With HSE06+D3, we obtain for C₄H₃As₃ (space group Pc, monoclinic) a computed E_g^dir of 2.922 eV and a hole eff. mass (directional harmonic avg.) of 3.282 m0.
Calculations on AgPS₃ (space group Immm, orthorhombic) with revPBE0 yield a computed E_g^dir of 3.241 eV and a median ħω of optical transitions of 8.851 eV.
With HSE06, we obtain for ZnSr₂NSb (space group P2₁/m, monoclinic) a computed E_g^dir of 1.520 eV.
With evGW0@r²SCAN, we obtain for wurtzite ZnSe (space group P6₃mc, hexagonal) (-0.75% uniaxial strain along [1-100]) a computed E_g^dir of 2.724 eV. Experimentally, unstrained ZnSe (wurtzite, P63mc) has a band gap of 2.83 eV (300 K).
Calculations on rutile SnO2 (space group P42/mnm) with B3LYP yield a computed E_g^dir of 3.183 eV. Experiment gives it a band gap of 3.5 eV (rutile).
Calculations on GaBr₂ (space group C2/m, monoclinic) (at 3 GPa) with DD-PBE0 yield a computed E_g^dir of 3.798 eV and a median ħω of optical transitions of 8.160 eV.
With GW (G₀W₀@HSE06), we obtain for CdMgSeTe (space group R3m) a computed E_g^dir of 2.302 eV.
Calculations on ZnCaAsI (space group R3̄m, rhombohedral) with LDA yield a computed E_g^dir of 0.497 eV.
With PBEsol, we obtain for MgPbS₂ (space group P3m1, trigonal) (at 2 GPa) a computed E_g^dir of 1.377 eV.
With HSE06, we obtain for TaCd₂N₃ (space group C2/m, monoclinic) a computed E_g^dir of 2.226 eV.
Calculations on CuIn3P2Te2 (space group P-4m2) with HSE06 yield a computed E_g^dir of 0.811 eV.
Calculations on CoMnF6 (space group R-3) with PBEsol yield a computed E_g^dir of 0.325 eV.